Simulation summary

Calculations on Ta2WMoC4 in Pmm2, orthorhombic with PBEsol yield an electron-phonon resistivity at 300 K of 57.0 μΩ·cm.